Simulation summary

According to DFT (PBE), tetragonal indium(II) telluride has a lattice constant a of 8.629 Å, a lattice constant c of 7.231 Å, a density of 5.981 g/cm³, a mean distance to the nearest neighbour of 3.049 Å and a mean distance from In to its 4 nearest neighbours of 3.245 Å. As measured, InTe (I4/mcm) has a = 8.437, c = 7.139 Å (TlSe type, tetragonal) and a density of 6.29 g/cm³ (298 K). According to DFT (PBEsol), the (100) surface of PtNiSi2 (Pmn21) (3.5 Å film) has a surface energy of 1.9 J/m². According to DFT-LDA, SnGe₂ (Cm) (remark: doubtful: it includes the strain energy of another functional's geometry) has a formation energy of 0.0 eV per atom. At the PET-OMat-S (machine-learned potential) level, TiMoGeSi₃ (C2) (remark: without LO-TO splitting) shows a highest zone-center phonon frequency of 413 cm⁻¹. At the DFT (PBE) level, the (010) face of Ti₃MoN₂ (Imm2) (4.2 Å thick film) shows a work function of 3.3 eV. According to MACE-MPA-0 (machine-learned potential), PdNiGe (P4/nmm) has a formation energy of -0.5 eV per atom. According to DFT (PBEsol), Mg substituting for Zn in Cd3ZnS2Se2 (P3m1) (1 in 4) has a substitution energy of -1.5 eV. According to r2SCAN meta-GGA, Sn3Si2C4Ge (P1) (remark: doubtful: it includes the strain energy of another functional's geometry) has a formation energy of 0.4 eV per atom.